Simulation summary

1. NbWAl10 [P312]: PET-OMat-S (machine-learned potential) formation energy -0.19 eV per atom
2. FrCsPtH2 [P4/mmm, #123]: SCAN+rVV10 formation energy -0.39 eV per atom
3. Hf2NbMn3 [R-3m, #166]: MACE-MPA-0 (machine-learned potential) formation energy -0.20 eV per atom
4. VWZn [P3m1, #156]: RPA@r2SCAN formation energy 0.16 eV per atom
5. HfGeSi2O8 [I-4m2]: vdW-DF2 formation energy -2.54 eV per atom
6. Au5Ga3 [P4/mmm, #123]: DFT (r2SCAN) formation energy -0.08 eV per atom
7. CaLaAg2Pb2 [P-3m1, #164]: DFT (PBEsol) formation energy -0.46 eV per atom
8. Y2MnNi4As3 [P-4m2]: MACE-MPA-0 (machine-learned potential) formation energy -0.71 eV per atom
9. Hg4SiGe3 [R3m, #160]: hybrid DFT (HSE06) (remark: doubtful: it includes the strain energy of another functional's geometry) formation energy 0.31 eV per atom
10. CsVBr6 [F-43m, #216]: DFT (PBEsol) formation energy -1.11 eV per atom
11. V3MnSe8 [R-3m]: rev-vdW-DF2 (remark: not the ground state) formation energy -0.62 eV per atom
12. A15 Cr3Ru: DFT (r2SCAN) formation energy 0.29 eV per atom
13. La5InSe4 [I4/m, #87]: LAK (remark: doubtful: it includes the strain energy of another functional's geometry) formation energy -1.83 eV per atom
14. La3Cu [Pnma]: DFT (r2SCAN) formation energy -0.07 eV per atom
15. BaCuTeO6 [P312, #149]: MACE-MPA-0 (machine-learned potential) formation energy -1.44 eV per atom
16. Fe4RhPd3 [P4/mmm, #123]: DFT (r2SCAN) formation energy -0.12 eV per atom